Computed values

[DFT-r2SCAN] trigonal Sr3Pd4Sn2As2 (P-3m1): interband ε2 (0.5 eV) = 19, interband ε2 (0.75 eV) = 47, interband ε2 (1 eV) = 32, interband ε2 (1.25 eV) = 15, interband ε2 (1.5 eV) = 10, interband ε2 (2 eV) = 7.8
[DFT-r2SCAN] hexagonal Ce5Al (P6/mmm): interband ε2 (3 eV) = 17, interband ε2 (5 eV) = 7.3
[DFT-r2SCAN] TiWIr6 (P-6m2): interband ε2 (0.5 eV) = 33, interband ε2 (0.75 eV) = 33, interband ε2 (1 eV) = 28, interband ε2 (1.25 eV) = 27, interband ε2 (1.5 eV) = 32, interband ε2 (2 eV) = 33
[DFT-r2SCAN] tetragonal Sc5ZnAl4 (P4/mmm): interband ε2 (0.5 eV) = 17, interband ε2 (0.75 eV) = 12, interband ε2 (1 eV) = 16, interband ε2 (1.25 eV) = 23, interband ε2 (1.5 eV) = 33, interband ε2 (2 eV) = 28
[DFT-r2SCAN] hexagonal LaPdCu4 (P-6m2): interband ε2 (3 eV) = 11, interband ε2 (5 eV) = 6.6
[DFT-r2SCAN] Mg3Ag7Zn2 (I4/mmm): interband ε2 (0.5 eV) = 70, interband ε2 (0.75 eV) = 19, interband ε2 (1 eV) = 8.1, interband ε2 (1.25 eV) = 4.1, interband ε2 (1.5 eV) = 2.4, interband ε2 (2 eV) = 6.2
[DFT-r2SCAN] rhombohedral Sc4NiRh2Pd (R-3m): interband ε2 (3 eV) = 7.6, interband ε2 (5 eV) = 13
[DFT-r2SCAN] Y4CO3 (P2/c): interband ε2 (3 eV) = 2.8, interband ε2 (5 eV) = 2.2
[DFT-r2SCAN] tetragonal V2MnFe (P4/mmm): interband ε2 (3 eV) = 21, interband ε2 (5 eV) = 9.6
[DFT-r2SCAN] orthorhombic Hf6Rh5Zn (Immm): interband ε2 (0.5 eV) = 134, interband ε2 (0.75 eV) = 56, interband ε2 (1 eV) = 32, interband ε2 (1.25 eV) = 22, interband ε2 (1.5 eV) = 16, interband ε2 (2 eV) = 10
[DFT-r2SCAN] rhombohedral V3Mn3Si2 (R32): interband ε2 (3 eV) = 22, interband ε2 (5 eV) = 9.9
[DFT-r2SCAN] Sr2Pd4CuSi3 (P-4m2): interband ε2 (3 eV) = 7.2, interband ε2 (5 eV) = 5.0
[DFT-r2SCAN] orthorhombic Sr2Cu3Ge5 (Ibam): interband ε2 (0.5 eV) = 77, interband ε2 (0.75 eV) = 41, interband ε2 (1 eV) = 35, interband ε2 (1.25 eV) = 18, interband ε2 (1.5 eV) = 17, interband ε2 (2 eV) = 16
[DFT-r2SCAN] rhombohedral Y4AgZnAl2 (R-3m): interband ε2 (3 eV) = 14, interband ε2 (5 eV) = 4.4
[DFT-r2SCAN] orthorhombic MoPt2Ge2Si (Pmc21): interband ε2 (0.5 eV) = 21, interband ε2 (0.75 eV) = 11, interband ε2 (1 eV) = 10, interband ε2 (1.25 eV) = 13, interband ε2 (1.5 eV) = 19, interband ε2 (2 eV) = 18
[DFT-r2SCAN] hexagonal Ti6AlP2 (P-62m): interband ε2 (0.5 eV) = 39, interband ε2 (0.75 eV) = 38, interband ε2 (1 eV) = 39, interband ε2 (1.25 eV) = 48, interband ε2 (1.5 eV) = 35, interband ε2 (2 eV) = 19
[DFT-r2SCAN] SrMg11Ni (C2/m): interband ε2 (3 eV) = 5.7, interband ε2 (5 eV) = 1.4
[DFT-r2SCAN] Ti2CAs (P63/mmc): interband ε2 (3 eV) = 17, interband ε2 (5 eV) = 12
[DFT-r2SCAN] HoNiGe2 (Cmcm): interband ε2 (3 eV) = 13, interband ε2 (5 eV) = 11
[DFT-r2SCAN] tetragonal BaPt4Si4 (I4/m): interband ε2 (3 eV) = 17, interband ε2 (5 eV) = 7.9
[DFT-r2SCAN] orthorhombic La2YAl3 (Cmmm): interband ε2 (3 eV) = 14, interband ε2 (5 eV) = 4.4
[DFT-r2SCAN] Sr4Nb3O10 (I4/mmm): interband ε2 (3 eV) = 0.52, interband ε2 (5 eV) = 2.3
[DFT-r2SCAN] hexagonal Mg5Au3 (P63/mcm): interband ε2 (0.5 eV) = 148, interband ε2 (0.75 eV) = 83, interband ε2 (1 eV) = 71, interband ε2 (1.25 eV) = 38, interband ε2 (1.5 eV) = 22, interband ε2 (2 eV) = 12
[DFT-r2SCAN] Hf2CuAu (P4mm): interband ε2 (0.5 eV) = 11, interband ε2 (0.75 eV) = 8.5, interband ε2 (1 eV) = 15, interband ε2 (1.25 eV) = 20, interband ε2 (1.5 eV) = 17, interband ε2 (2 eV) = 20